Simulation summary

Compound; System; Method; Remark; Result
the aqueous cleavage of the W-O bond of WO2(OH)-OWO2OH (a cluster model of WO3) by HF; 3 further explicit waters, etchant at 1 mol/L, a path on which the metal first binds the new group; r2SCAN-D4/SMD//B3LYP-D4; "this method missed its lab check; the metal has fewer neighbors than in many solids, so may react far more easily than its film; the metal may hold too few waters; ωB97M-V's barriers on metals are below measured ones; forms with a further bridge, which can be much lower, were left out"; "effective activation Gibbs energy at 25 °C (maximum rise above the lowest preceding minimum, reactants included) 39.6 kJ mol⁻¹; log10 of the per-bond transition state theory rate in s⁻¹ at 25 °C in 1 M etchant 5.9"
A15 Nb₃Pt; relaxed using the r2SCAN functional; r2SCAN; the lattice has imaginary phonons at 295 K in one or more functionals; average carrier speed at the Fermi level 2.15 ×10⁵ m/s
O vacancy capturing one H in amorphous Ga-Zn-O (Ga:Zn = 1:5); charge 0, H coordinated by Ga at 1.61 Å and Zn at 1.92 Å, nearest-neighbour O of H at 2.77 Å; r2SCAN; a learned potential made the glass; Bader charge on H -0.46 e
C2H2 adsorbed on Al/Rh-terminated RhAl(110); -; detailed balance with unit sticking on optB88-vdW//rev-vdW-DF2; the same calculation in rev-vdW-DF2 missed its lab check on binding energies; "log10 k_des(200 °C) in s⁻¹ -6.3; log10 k_des(300 °C) in s⁻¹ -2.3; log10 k_des(400 °C) in s⁻¹ 0.6"